Simulation summary

When MnAl$_{2}$ in No. 123 is calculated with r2SCAN meta-GGA (remark: doubtful), the volume per atom is 16 Å3/atom.